perovskite (SrTiO3)_4 cell with Ti occupying 1 of the Sr positions and 1 more left vacant, minimum-energy configuration among those examined, at zero applied stress by HSE06 on r2SCAN+rVV10 geometries (remark: not checked against measurements) -> energy relative to 0.5 perovskite SrTiO3 + 0.75 rutile TiO2 331.5 meV per formula unit